Simulation summary

PBEsol gives ordered Mg0.25Zn0.75Se in Cm a mean bond length at the Zn site for 4-fold coordination of 2.455 Å and a mean bond length at the Mg site for 4-fold coordination of 2.536 Å.